Calculated properties

[r²SCAN+rVV10//rev-vdW-DF2] the reaction IrO(MeCp)* → Ir(MeCp)* + O* on Ir(100) (remark: this method puts whole depositions too far uphill; an adsorbate's ring lies on the surface, and has nearly left its metal): reaction energy (each species adsorbed separately) = -0.46 eV
[rev-vdW-DF2] the reaction CH2CHCC* → CHCHCC* + H* on Rh(100) (remark: not checked against measurements): reaction energy (each species adsorbed separately) = -0.07 eV
[optB88-vdW//rev-vdW-DF2] loss of one O atom from adsorbed HCOOH to the Ru(0001) surface, leaving CHOH* and O*, at a chlorine precoverage of 5.9 atoms per nm², 1.02 nm² surface supercell (remark: not checked against measurements; an adsorbed state may be short-lived): reaction energy (each species adsorbed separately) = 0.18 eV
[r²SCAN+rVV10//rev-vdW-DF2] CHCHCCHC* dissociation into CHCCHC* + CH* on the silicon-terminated (210) surface of HfSi (b < c < a setting) (remark: not checked against measurements): reaction energy (each species adsorbed separately) = 0.69 eV
[rev-vdW-DF2] AlClI3* → AlI3* + Cl* on θ-CuAl2(101) (Al/Cu-terminated) (remark: this method puts whole depositions too far uphill): reaction energy (each species adsorbed separately) = -0.63 eV
[RPBE//rev-vdW-DF2] the reaction ZrBr2* → ZrBr* + Br* on Al-terminated D023-ZrAl3(110) (remark: this method puts whole depositions too far uphill): reaction energy (each species adsorbed separately) = -0.03 eV
[r²SCAN+rVV10//rev-vdW-DF2] reaction Cu(CH3C(CH2)CH3)* → Cu* + CH3C(CH2)CH3* on Al/Cu-terminated η2-CuAl(001) (axes b < c < a) (remark: this method puts whole depositions too far uphill): reaction energy (each species adsorbed separately) = 0.20 eV
[r²SCAN+rVV10//rev-vdW-DF2] reaction Co(tmeda)Cl2* + H* → Co(tmeda)Cl* + HCl* on Co/Si-terminated CoSi2(110), tmeda: tetramethylethylenediamine (remark: this method puts whole depositions too far uphill): reaction energy (each species adsorbed separately) = 0.60 eV
[rev-vdW-DF2//r²SCAN+rVV10] α-cristobalite SiO2(101) slab with 4.9 single Si–OH groups per square nanometer of surface, reaction O-W(NtBu)2(NMe2)* + H → O-W(NtBu)2* + HNMe2 (ligand's removal by a hydrogen atom; following O-H* + W(NtBu)2(NMe2)2 → O-W(NtBu)2(NMe2)* + HNMe2; the grafted W is bonded to one O of the surface), 1.63 nm² surface cell (remark: not checked against measurements): reaction energy (from the separated reactants to the separated products) = -0.27 eV, reaction energy (from the separated reactants to the adsorbed products, before desorption) = -1.67 eV, desorption energy of the gaseous product = 1.39 eV
[rev-vdW-DF2] reaction Ru(tmm)(CO)2* → Ru(CO)2* + tmm* on Al/Ru-terminated RuAl(110), tmm: trimethylenemethane (remark: this method puts whole depositions too far uphill): reaction energy (each species adsorbed separately) = 0.03 eV
[rev-vdW-DF2] loss of one H atom from adsorbed HCOOH to the Mo(321) surface, leaving COOH* and H*, at an iodine precoverage of 5.4 atoms per nm², 1.11 nm² surface supercell (remark: not checked against measurements; the layer rearranges into a higher form than its reference, and a lower one may exist): reaction energy (each species adsorbed separately) = -0.60 eV
[rev-vdW-DF2] reaction HfCp(NH)* → Hf(Cp)* + NH* on Hf/N-terminated HfN(100) (remark: this method puts whole depositions too far uphill): reaction energy (each species adsorbed separately) = 2.10 eV
[RPBE//rev-vdW-DF2] the reaction Ni(iPr-amd)2* + H* → Ni(iPr-amd)* + HiPr-amd* on Al-terminated NiAl(100), HiPr-amd: N,N'-diisopropylacetamidine, iPr-amd: N,N'-diisopropylacetamidinate (remark: this method puts whole depositions too far uphill; an adsorbed state has a lower form, perhaps behind a barrier): reaction energy (each species adsorbed separately) = -3.87 eV